DFT results

Calculations on the reaction Ru(CH2CHCHCH2)(PhEt)* → Ru(cyclo[C(CHCH3)CHCHCHCHCH])(CH2CHCHCH2)* + H* on Ru(0001) precovered with 10.1 H per nm² (1.59 nm² cell, PhEt: ethylbenzene) with harmonic transition-state theory on optB88-vdW//rev-vdW-DF2 (remark: the same calculation in rev-vdW-DF2 missed its lab check on clean surfaces' barriers; the search may have missed a lower arrangement of the layer; may be too fast, as any rise to the separated fragments isn't counted) yield a log10 of the forward rate constant in s⁻¹ (200 °C) of 7.9, a log10 of the forward rate constant in s⁻¹ (300 °C) of 8.7, a log10 of the forward rate constant in s⁻¹ (400 °C) of 9.3 and a log10 of the reaction probability per collision from the gas (300 °C, if the layer doesn't block it) of 0.0.
With harmonic transition-state theory on rev-vdW-DF2, we obtain for the reaction SiHF* → SiH* + F* on Ru/Si-terminated CsCl-type RuSi(110) (remark: this method missed its lab check on barriers; the saddle has no imaginary mode on a rigid slab) a log10 of the forward rate constant in s⁻¹ (200 °C) of 4.8, a log10 of the forward rate constant in s⁻¹ (300 °C) of 6.1, a log10 of the forward rate constant in s⁻¹ (400 °C) of 7.0 and a log10 of the backward rate constant in s⁻¹ (300 °C, per site at unit coverages) of 12.5.
Calculations on the reaction CH2CH* + O* → CH2C* + OH* on Mo(111) with harmonic transition-state theory on r2SCAN+rVV10//rev-vdW-DF2 (remark: the same calculation in rev-vdW-DF2 missed its lab check on barriers) yield a log10 of the forward rate constant in s⁻¹ (200 °C, per site at unit coverages) of 4.6, a log10 of the forward rate constant in s⁻¹ (300 °C, per site at unit coverages) of 6.1, a log10 of the forward rate constant in s⁻¹ (400 °C, per site at unit coverages) of 7.2 and a log10 of the backward rate constant in s⁻¹ (300 °C, per site at unit coverages) of 7.0.
Calculations on the elementary step NbBr₃* + * → NbBr₂* + Br* on NbSi₂(10-12) with Si termination with harmonic transition-state theory on RPBE//rev-vdW-DF2 (remark: the surface itself rearranges) yield a log10 of the forward rate constant in s⁻¹ (200 °C) of 9.6, a log10 of the forward rate constant in s⁻¹ (300 °C) of 10.1, a log10 of the forward rate constant in s⁻¹ (400 °C) of 10.5 and a log10 of the backward rate constant in s⁻¹ (300 °C, per site at unit coverages) of 12.1.
With harmonic transition-state theory on RPBE//rev-vdW-DF2, we obtain for the fragmentation of surface-bound Mo(NH)(CO)₂ into surface-bound Mo(CO)₂ and NH on the (001) face of beta-Mo₂N terminated by molybdenum and nitrogen a log10 of the forward rate constant in s⁻¹ (200 °C) of 5.5, a log10 of the forward rate constant in s⁻¹ (300 °C) of 6.9 and a log10 of the forward rate constant in s⁻¹ (400 °C) of 7.8.
Calculations on the reaction Rh(EtCp)(chd)* → Rh(EtCp)* + chd* on Rh(211) (chd: 1,3-cyclohexadiene) with harmonic transition-state theory on optB88-vdW//rev-vdW-DF2 (remark: the same calculation in rev-vdW-DF2 missed its lab check on barriers; DFT didn't follow the whole path) yield a log10 of the forward rate constant in s⁻¹ (200 °C) of 13.0, a log10 of the forward rate constant in s⁻¹ (300 °C) of 13.1, a log10 of the forward rate constant in s⁻¹ (400 °C) of 13.1, a log10 of the backward rate constant in s⁻¹ (300 °C, per site at unit coverages) of -2.4 and a log10 of the reaction probability per collision from the gas (300 °C) of 0.0.
Calculations on the reaction SiCl3I* → SiCl3* + I* on Si-terminated C54-TiSi2(111) precovered with 8.8 Si per nm² (1.36 nm² cell) with harmonic transition-state theory on optB88-vdW//rev-vdW-DF2 (remark: the same calculation in rev-vdW-DF2 missed its lab check on clean surfaces' barriers) yield a log10 of the forward rate constant in s⁻¹ (200 °C) of 7.9, a log10 of the forward rate constant in s⁻¹ (300 °C) of 8.7, a log10 of the forward rate constant in s⁻¹ (400 °C) of 9.3, a log10 of the backward rate constant in s⁻¹ (300 °C, per site at unit coverages) of 1.9 and a log10 of the reaction probability per collision from the gas (300 °C) of -3.1.
Calculations on decomposition of adsorbed CCHCHCC to adsorbed CCHCHC and adsorbed atomic carbon on the Ir(211) surface with harmonic transition-state theory on optB88-vdW//rev-vdW-DF2 (remark: the same calculation in rev-vdW-DF2 missed its lab check on barriers; the barrier may be too low, as DFT didn't follow the whole path) yield a log10 of the forward rate constant in s⁻¹ (200 °C) of 1.9, a log10 of the forward rate constant in s⁻¹ (300 °C) of 4.0, a log10 of the forward rate constant in s⁻¹ (400 °C) of 5.4 and a log10 of the backward rate constant in s⁻¹ (300 °C, per site at unit coverages) of 3.0.
With harmonic transition-state theory on RPBE//rev-vdW-DF2, we obtain for the fragmentation of adsorbed CH₂C(O)CHCC into CCCHCO and CH₂ adspecies on Si-terminated CoSi₂(111) a log10 of the forward rate constant in s⁻¹ (200 °C) of 0.5, a log10 of the forward rate constant in s⁻¹ (300 °C) of 2.8, a log10 of the forward rate constant in s⁻¹ (400 °C) of 4.4 and a log10 of the backward rate constant in s⁻¹ (300 °C, per site at unit coverages) of 6.5.
Calculations on the elementary step AlHBr* + * → AlH* + Br* on Al₃Ta(110) with Al termination with harmonic transition-state theory on rev-vdW-DF2 (remark: this method missed its lab check on barriers) yield a log10 of the forward rate constant in s⁻¹ (200 °C) of 7.9, a log10 of the forward rate constant in s⁻¹ (300 °C) of 8.7, a log10 of the forward rate constant in s⁻¹ (400 °C) of 9.3 and a log10 of the backward rate constant in s⁻¹ (300 °C, per site at unit coverages) of 11.6.
Calculations on the elementary step CH₃NC(CH₂)NCH₃* + * → CH₃NC(CH₂)NCH₂* + H* on NiSi₂(111) with Si termination with harmonic transition-state theory on RPBE//rev-vdW-DF2 (remark: the barrier may be too low, as DFT didn't follow the whole path) yield a log10 of the forward rate constant in s⁻¹ (200 °C) of 2.0, a log10 of the forward rate constant in s⁻¹ (300 °C) of 4.0, a log10 of the forward rate constant in s⁻¹ (400 °C) of 5.4 and a log10 of the backward rate constant in s⁻¹ (300 °C, per site at unit coverages) of 6.6.
With harmonic transition-state theory on optB88-vdW//rev-vdW-DF2, we obtain for the step TiHBr₃* + H* → TiBr₃* + H₂* on Al₃Ti(110) with Al termination (remark: the same calculation in rev-vdW-DF2 missed its lab check on barriers; the saddle is only one stage's, and another may be higher; DFT didn't follow the whole path) a log10 of the forward rate constant in s⁻¹ (200 °C, per site at unit coverages) of 3.9, a log10 of the forward rate constant in s⁻¹ (300 °C, per site at unit coverages) of 5.6 and a log10 of the forward rate constant in s⁻¹ (400 °C, per site at unit coverages) of 6.8.